Simulation summary

With r2SCAN, we obtain for an O atom (bonded to 2 In and 1 Ga; 2.71 Å from the defect) at an O vacancy holding one H (charge +1; as H on metal; the missing O was bonded to 3 In and 1 Ga; nearest metals In at 2.0 Å, In at 2.1 Å, Ga at 2.4 Å, In at 2.6 Å and In at 3.8 Å) in non-crystalline In-Ga oxide of metal composition In:Ga = 1:1 (remark: not checked against measurements; a learned potential made the glass; without the cell's charged background, about 0.2 eV higher per unit of positive charge; with the core hole its sign may differ) an initial-state oxygen 1s core-electron binding energy minus its mean value in the film without defects of 0.32 eV and an initial-state O 1s core-level shift (CLS) from the same atom's binding energy in the pristine structure of 0.18 eV.